* orthorhombic Tl₂PtCaSr₄ (space group Fmmm, #69): DFT (r2SCAN) net magnetic moment μ 0.02 μB/atom
* tetragonal Bi₂GdO₄Cl (space group P4/mmm, #123): DFT (PBE) net magnetic moment μ 0.00 μB/atom